formula; space group; case; method; remark; result; lab value
clinoenstatite-type MgGeO3; -; (001) surface plane, film thickness 10.2 Å; DFT-PBE; doubtful: it includes the strain energy of another functional's geometry; surface energy σ 1.02 J m⁻²; -
orthorhombic AuCuSn2 intermetallic; Pnnm; -; SCAN; doubtful: it includes the strain energy of another functional's geometry; E_f -0.11 eV atom⁻¹; -
tetragonal Li3Cl2I; I4/mmm; -; DFT-PBEsol; -; average electron effective mass 0.43 mₑ; -
rock-salt SnSb; Fm-3m; -; DFT-PBEsol; -; "lattice parameter along the a axis 6.090 Å; density ρ 7.073 g/cm^3; nearest-neighbor distance averaged over all atoms 3.045 Å; shortest nearest-neighbor distance 3.045 Å"; a = 6.13 Å (NaCl type), density 6.94 g/cm³ (B1)
hexagonal Ag4In intermetallic; P-6m2; neutral Ag vacancy (site 5 of 5), 40-site supercell; DFT-PBEsol; doubtful; DOS within ~0.4 eV of EF 0.258 states/eV per atom; -
orthorhombic palladium nickel silicide (PdNiSi2); Pmn2_1; (100) surface plane, film thickness 10.1 Å; r²SCAN+rVV10; -; calculated bandgap 0.00 eV; -
gamma-LiAlO2; -; (001) surface plane, film thickness 14.1 Å; DFT (LDA); -; ionization energy 6.65 eV; -
Bi4Sb2Se6Te3; -; freestanding sheet; DFT-PBE; -; ionization energy 5.71 eV; -
Ge2TeSe; Pmc21; sheet, 1 layer; PBE0@PBE; -; electron affinity (EA) 3.02 eV; -
rutile HfO2; P4_2/mnm; (001) surface plane, film thickness 6.4 Å; DFT-HSE06; -; calculated min. direct gap 5.759 eV; bulk HfO2 (phase not stated): smallest direct gap 5.9 eV
Au2Al intermetallic; -; thin (001)-oriented layer, roughly 9 Å in thickness, outermost Au sites occupied by Hg; DFT-PBE; -; work function φ 4.53 eV; -
CaCl2-type CaBr2; Pnnm; Se substituting for Br, 1 in 16; DFT (LDA); -; "net magnetic moment of the simulation cell (spin only) 1 Bohr magnetons; maximum local spin moment 0.567 Bohr magnetons"; -
rhombohedral indium aluminum oxide (InAlO3); R3c; Sn-on-Al substitution, sublattice concentration 1/8; DFT-PBEsol; -; substitution energy 5.17 eV; -
orthorhombic vanadium cobalt silicide (VCoSi); Pnma; (010) surface plane, film thickness 7.1 Å; DFT-PBE; -; work function φ 4.69 eV; -
CsCl-type CsBr; Pm-3m; Se substituting for Br, 1 in 16; PBE+D3(BJ); -; "net magnetic moment of the simulation cell (spin only) 1 Bohr magnetons; maximum local spin moment 0.779 Bohr magnetons"; -
tetragonal PbSi3Ge4; P-4m2; -; revPBE; -; DOS within ~0.4 eV of EF 0.082 states/eV per atom; -